DFT results

rev-vdW-DF2 predicts that a neutral O monovacancy (site 2 of 2) in tritin tetroxide [#55] (42-atom cell, Sn-rich) (remark: doubtful: it includes the strain energy of another functional's geometry) has a defect formation energy of 1.33 eV.